Q: What does LDA give for Ruddlesden-Popper Ba4Ti3O10 ((001) film at -2% biaxial strain, space group I4/mmm) (remark: not checked against measurements)?
A: The energy of the strained cell relative to the stress-free cell is 163.5 meV per formula unit and the average in-plane stress (tensile positive) is -6.5 GPa.